Computed values

4H-SiC, Ti incorporated on the Si sublattice adjacent to S incorporated on the C sublattice, 4H polytype, charge 0, spin 1, on the quasi-cubic site of C and the quasi-cubic site of Si, about C3v symmetry, nucleus: C with 3 Si at 1.81 to 1.83 Å and 1 Ti at 2.06 Å, 2.06 Å from the atom with the most spin, mean of 3 alike by HSE -> isotropic ¹³C hyperfine coupling constant -6.75 MHz, ¹³C anisotropic hyperfine parameter b (A∥ = a + 2b) 1.32 MHz, ∫(ρ↑ − ρ↓) dV over the atom's Voronoi cell 0.037 electrons, l = 0 projected spin population in the atom's PAW sphere -0.002 electrons, p contribution to the site's PAW-sphere spin magnetisation -0.001 electrons
diamond (C), substitutional O impurity adjacent to a substitutional Mg impurity, charge 0, spin 1, about Cs symmetry, nucleus: C with 3 C at 1.49 to 1.50 Å and 1 Mg at 2.01 Å, 4.31 Å from the atom with the most spin by PBEsol on HSE06 geometries (remark: the ground state is unsure) -> isotropic ¹³C hyperfine coupling constant 38.0 MHz, ¹³C anisotropic hyperfine parameter b (A∥ = a + 2b) 20.4 MHz, ∫(ρ↑ − ρ↓) dV over the atom's Voronoi cell 0.349 electrons
h-BN (P63/mmc), Mg incorporated on the B sublattice adjacent to C incorporated on the B sublattice, at the measured lattice, charge -1, spin 1/2, about C1 symmetry, nucleus: C with 3 N at 1.33 to 1.43 Å, part of the defect and with the most spin by PBEsol on HSE06 geometries (remark: this charge is never the stable one) -> isotropic ¹³C hyperfine coupling constant 48.2 MHz, ¹³C anisotropic hyperfine parameter b (A∥ = a + 2b) 41.5 MHz, ∫(ρ↑ − ρ↓) dV over the atom's Voronoi cell 0.336 electrons
baddeleyite (ZrO2), Hf incorporated on the Zr sublattice adjacent to C incorporated on the O sublattice, charge +3, spin 1/2, on the O site with 3 Zr at a mean 2.09 Å, about C1 symmetry, nucleus: C with 2 O at 1.38 to 1.39 Å, 2 Zr at 2.33 to 2.64 Å and 1 Hf at 2.46 Å, part of the defect and with the most spin by r2SCAN on HSE06 geometries (remark: in a test radical the isotropic part was over 25% off the all-electron value) -> isotropic ¹³C hyperfine coupling constant 136 MHz, ¹³C anisotropic hyperfine parameter b (A∥ = a + 2b) 59.0 MHz
alpha-Al2O3, Ge incorporated on the Al sublattice adjacent to C incorporated on the Al sublattice, charge +1, spin 1/2, about C3 symmetry, nucleus: C with 3 O at 1.39 Å, part of the defect and with the most spin by HSE -> isotropic ¹³C hyperfine coupling constant 381 MHz, ¹³C anisotropic hyperfine parameter b (A∥ = a + 2b) 80.0 MHz, ∫(ρ↑ − ρ↓) dV over the atom's Voronoi cell 0.675 electrons, l = 0 projected spin population in the atom's PAW sphere 0.063 electrons, p contribution to the site's PAW-sphere spin magnetisation 0.398 electrons